According to r²SCAN+D3(BJ)-ATM, a neutral Ba monovacancy (VBa) in Ba2BiTaO6 in Pm, monoclinic (30-atom supercell, referenced to the pure elements) (remark: doubtful: it includes the strain energy of another functional's geometry) has a formation energy of 5.85 eV. According to PBEsol, a neutral Al vacancy in BaAlBO3F2 in P-62c (48-atom cell, from the pure elements) has a formation energy of 12.51 eV. At the r2SCAN level, a neutral Cu interstitial defect (Cu_i) in GeSi3O8 in C2, monoclinic (24-atom supercell, referenced to the pure elements) shows a formation energy of 3.16 eV. According to optB88-vdW, a neutral Te vacancy (site 4 of 6) in a sheet of Bi3SbTe6 (20-atom cell, from the pure elements) (remark: doubtful: it includes the strain energy of another functional's geometry) has a formation energy of 1.92 eV. At the SevenNet-l3i5 (machine-learned potential) level, a neutral C-on-Si antisite in TaSiC2 in P3m1 (36-atom cell, from the pure elements) shows a formation energy of 3.97 eV. At the BLYP level, a neutral Ca-on-Ir antisite defect (CaIr) in SrCaIr3O8 in R3m, rhombohedral (26-atom supercell, referenced to the pure elements) (remark: doubtful: it includes the strain energy of another functional's geometry) shows a formation energy of -3.95 eV. At the rVV10 level, a neutral Se monovacancy (VSe) in Ge4S2SeTe in Pm, monoclinic (32-atom supercell, referenced to the pure elements) shows a formation energy of 1.95 eV. At the PBEsol level, a neutral Bi monovacancy (VBi) in half-Heusler ZrCoBi (24-atom supercell, referenced to the pure elements) shows a formation energy of 5.00 eV. At the MACE-MPA-0+D3(BJ) (machine-learned potential) level, a neutral Te monovacancy (VTe) (site 2 of 2) in Ga2TeSe in P3m1, trigonal (32-atom supercell, referenced to the pure elements) shows a formation energy of 2.19 eV. According to PBE, a neutral F interstitial in TiSn3O8 in C222 (36-atom cell, from the pure elements) has a formation energy of 0.32 eV. According to PET-OMAD-S (machine-learned potential), a neutral Y-on-In antisite defect (YIn) in AuCu3-type YIn3 (32-atom simulation cell, In-rich chemical potentials) has a formation energy of 2.16 eV. According to PBE, a neutral Nb-on-vanadium antisite defect (Nb_V) in NbVN2 in Pmma, orthorhombic (32-atom supercell, referenced to the pure elements) has a formation energy of -0.16 eV. At the PET-OMAD-S+D3(BJ) (machine-learned potential) level, a neutral native S interstitial (S_i) in Cd2TeS in P-4m2, tetragonal (32-atom supercell, referenced to the pure elements) shows a formation energy of 0.56 eV. According to PBEsol, a neutral Cu interstitial in HfZrO4 in Pc (24-atom cell, from the pure elements) has a formation energy of 4.24 eV. According to PBE, a neutral In monovacancy (VIn) in Li2LuIn in Fm-3m, cubic (32-atom supercell, referenced to the pure elements) has a formation energy of 3.64 eV. At the LAK level, a neutral Te monovacancy (VTe) (site 3 of 3) in BiSb3Se3Te3 in P1, triclinic (30-atom supercell, referenced to the pure elements) (remark: doubtful: it includes the strain energy of another functional's geometry) shows a formation energy of 0.78 eV. At the PET-OMAD-S (machine-learned potential) level, a neutral Hf-on-Ta antisite defect (HfTa) in HfTa2NbC4 in C2/m, monoclinic (32-atom supercell, referenced to the pure elements) shows a formation energy of -0.76 eV. According to LDA, a neutral Al-on-Y antisite defect (AlY) in YAl2Ge2 in P-3m1, trigonal (30-atom supercell, referenced to the pure elements) (remark: doubtful: it includes the strain energy of another functional's geometry) has a formation energy of 3.13 eV. According to PET-MAD-S 1.6 (machine-learned potential), a neutral Ge-on-Si antisite defect (GeSi) in 2H-SiGe (36-atom simulation cell, Ge-rich chemical potentials) has a formation energy of 0.02 eV. According to MACE-MPA-0 (machine-learned potential), a neutral native O interstitial (O_i) in anatase hafnium(IV) oxide (30-atom simulation cell, Hf-rich chemical potentials) has a formation energy of 6.66 eV. According to rSCAN, a neutral native Ga interstitial (Ga_i) in WZ gallium monoarsenide (36-atom simulation cell, As-rich chemical potentials) (remark: doubtful: it includes the strain energy of another functional's geometry) has a formation energy of 3.68 eV. According to PET-OMat-S (machine-learned potential), a neutral native B interstitial (B_i) in Zr2Co21B6 in Fm-3m, cubic (29-atom supercell, referenced to the pure elements) has a formation energy of -0.20 eV. At the PET-OMat-S+D3(BJ) (machine-learned potential) level, a neutral W monovacancy (VW) (next to 3 S and 3 Se) in W2S3Se in R3m, rhombohedral (24-atom supercell, referenced to the pure elements) shows a formation energy of 5.10 eV. At the vdW-DF2 level, a neutral vacancy (VPt) in Pt (platinum) in Fm-3m, cubic (27-atom supercell, referenced to the pure elements) (remark: doubtful: it includes the strain energy of another functional's geometry) shows a formation energy of -0.79 eV. Experimentally, Pt (fcc, Fm-3m) has a vacancy formation energy of 1.51 eV (monovacancy, quenching).